transition-state theory on ωB97M-V//r2SCAN+rVV10 predicts that the reaction GaH(g) + H* → GaH2* (insertion in a surface bond) at a surface Ga atom on H-precovered GaN(0001) (three-quarters of the surface atoms H-terminated, A = 1.05 nm² per cell) (remark: not checked against measurements) has a log10 of the number of barrier crossings per second per free site from the gas at 1 Torr, 900 °C of 4.3, a log10 of the number of barrier crossings per second per free site from the gas at 1 Torr, 1100 °C of 4.2, a base-10 logarithm of the rate constant (s⁻¹) at 700 °C, with the adsorbed state as the initial state of 3.8, a base-10 logarithm of the rate constant (s⁻¹) at 900 °C, with the adsorbed state as the initial state of 5.4 and a base-10 logarithm of the rate constant (s⁻¹) at 1100 °C, with the adsorbed state as the initial state of 6.6.
B2GP-PLYP-D3(BJ)//ωB97X-D3(BJ) predicts that the gas-phase ion-pair formation e⁻ + PtHMe3 → PtMe3⁺ + H⁻ + e⁻ (remark: not checked against measurements) has a 0 K thermochemical limit for the reaction of 8.21 eV.